According to RPBE, the (001) surface of YNi9Zn2 (P4/mbm) has a RPBE ΔE_ads(*H) of -0.38 eV. According to RPBE, the (001) surface plane of Hf2Ag (I4/mmm, tetragonal) has a RPBE ΔE_ads(*H) of -0.45 eV, a RPBE ΔE_ads(*S) of -2.86 eV and a difference in energy of adsorption (H minus S) at the GGA-RPBE level of 2.41 eV.